Calculated properties

At the r2SCAN+U and HSE06 level, perovskite ScVO$_{3}$ shows an electronic permittivity of 5.00, an ionic permittivity of 15.9, a refractive index of 2.24, a birefringence of 0.207, a reflectance below the gap of 0.146 and an electronic polarisability of 7.05 Å³ per formula unit.
According to HSE06, triclinic copper vanadium fluoride (CuV$_{2}$F$_{12}$) (#2) has an electronic permittivity of 2.66, a refractive index of 1.63, a birefringence of 0.036, a reflectance below the gap of 0.057 and an electronic polarisability of 15.2 Å³ per formula unit.